{"formula": "Mn2Rh3Sb", "sg": "P-3m1", "case": "+3% biaxial strain in the (0001) plane, other dimensions held", "xc": "mBEEF", "N(E) within ~0.2 eV of E_F [states/eV per atom]": 0.308, "spin polarization near E_F [%]": 76.44, "max. atomic spin moment m_s [Bohr magnetons]": 4.108}
{"formula": "tetragonal Hf-Rh compound Hf2Rh", "sg": "No. 139", "case": "on the lattice of Ti2Rh", "xc": "BEEF-vdW", "N(E) within ~0.2 eV of E_F [states/eV per atom]": 0.552, "average v_F [10⁵ m/s]": 4.297}
{"formula": "orthorhombic ordered LiAlSe0.5S1.5", "sg": "No. 42", "case": "P1 order with 67% unlike pairs", "xc": "r2SCAN", "energy relative to the ordered C2 structure [meV atom⁻¹]": 23.42}
{"formula": "CrCu5As", "sg": "P4/mmm", "xc": "PBEsol+DMFT", "remark": "not the ground state", "maximum long-time d-shell magnetic moment in the paramagnetic phase [Bohr magnetons]": 4.152, "largest instantaneous d-shell moment m_inst [Bohr magnetons]": 4.258}